DFT results

With self-consistent phonons (a learned potential corrected by r2SCAN, on DFT's structure as the potential relaxed it when warm), we obtain for C15 CaPt₂ [Fd3̄m] (temperature: 1200) a minimum static SCPH frequency in the supercell at 1200 K with a machine-learned potential corrected to r2SCAN of 41 cm^-1, a static-limit frequency of the lowest-lying mode that doubles the unit cell, from SCPH at 1200 K with a machine-learned potential corrected to the r2SCAN level of 46 cm^-1, a static SCPH frequency of the lowest zone-center optical mode at 1200 K using an r2SCAN-corrected MLIP of 70 cm^-1, an anharmonicity measure σ including zero-point motion at 1200 K from SCPH with an r2SCAN-corrected potential of 0.37, an equilibrium volume at 1200 K (SCPH, r2SCAN-corrected MLIP) of 19.35 Å3/atom and a vibrational contribution to the free energy at 1200 K by SCPH with an interatomic potential corrected to the r2SCAN level of -593.8 meV per atom.

Calculations on Nb2FeCo3 [P63/mmc] with DFT-r2SCAN yield a modulus of rigidity (G) of 73 GPa and an E of 193 GPa.

Calculations on cubic Sc₂O₃ [Ia3̄] with an optimally tuned hybrid (PBE-based) yield a calculated energy difference ΔEg between the smallest direct and fundamental band gaps using the optimally tuned (OT) hybrid of 0.00 eV, an optimally tuned short-range exact-exchange fraction of 26.3 % and a Wannier function spread (tuning orbital) of 1.09 Å².

Calculations on ordered Bi₂Te₁.₅S₁.₅ [R3m] with r2SCAN+rVV10 yield a bulk modulus K of 33 GPa.

With HSEsol, we obtain for BaCu₂GeS₄ [P3₁21] a formation energy of -1.00 eV atom⁻¹.

Calculations on a dilute Ag impurity in anti-NiAs-type NbN with DFT-r2SCAN yield a solution energy of Ag on the Nb site of 3.29 eV, an enthalpy of solution of Ag substituting for Nb at the solubility limit of 3.29 eV, an Ag_Nb defect relaxation volume ΔV_rel of 3.0 Å^3 and an Eb(Ag_Nb–vacancy) of 0.26 eV.

With DFT-r2SCAN, we obtain for Ba₂Sn₃S₈(102̄) surface [Pc] a specific surface energy of 0.20 J m⁻².

Calculations on BiGeTe₃ [P3̄1m] with DFT-r2SCAN yield a theoretical density of 6.14 g/cm^3, an E_compound − E_competing phases of -37 meV per atom and an atomization energy per atom of 2.79 eV atom⁻¹.

Calculations on Sr₄Pd₅Zn₃ [P6̄m2] with DFT-r2SCAN yield a net magnetic moment μ of 0.00 μ_B/atom.

With r2SCAN+rVV10, we obtain for the (331) surface of Ti4Cd2N [Fd-3m] a specific surface energy of 1.63 J m⁻².

Calculations on Mg₄CuIn₃ [P4/mmm] with DFT-r2SCAN yield an average volume per atom of 20.8 Å3/atom.

With G₀W₀@r2SCAN (with r2SCAN's spin-orbit coupling added), we obtain for AgCdGaTe₃ [Cm] a calculated minimum direct band gap (G0W0+SOC) of 0.68 eV and a calculated offset of the smallest direct gap above the band gap in G0W0 with SOC of 0.00 eV.

Calculations on GdRuIn₅(112) surface [P4/mmm] with r2SCAN+rVV10 yield a specific surface energy of 1.23 J m⁻².

With DFT-r2SCAN, we obtain for X2-Sc₂SiO₅(111̄) surface a specific surface energy of 1.20 J m⁻².

With G₀W₀@r2SCAN (with r2SCAN's spin-orbit coupling added), we obtain for AgIn₄GaSe₈ [P4̄2m] a calculated minimum direct band gap (G0W0+SOC) of 1.51 eV and a calculated offset of the smallest direct gap above the band gap in G0W0 with SOC of 0.04 eV.

Calculations on TaTe₄(211) surface [P4/mcc] with DFT-PBEsol yield a specific surface energy of 0.28 J m⁻².